- Mg2SiO4 (Cmc21), Cd substituting for Mg (4-fold site), 1 in 20: PBEsol (remark: doubtful: the cell isn't fully relaxed) substitution energy 3.95 eV
- HfNi2As2 (P-3m1), Co substituting for Ni, 1 in 12: LDA (remark: doubtful: it includes the strain energy of another functional's geometry) substitution energy 0.23 eV